Calculated properties

crystal	space group	theory	result
phosphorus tetroxide	C2/c	r2SCAN+rVV10	electron occupation of the 3p subshell per phosphorus atom 1.5; P 3p-band center vs. VBM (occupied states) -5.11 eV; electron occupation of the 2p subshell per oxygen atom 4.9; O 2p-band center vs. VBM (occupied states) -4.20 eV
Ca4Mg3H14	P-62m	HSE	theoretical E_g (direct) 4.29 eV; theoretical band gap with SOC 4.21 eV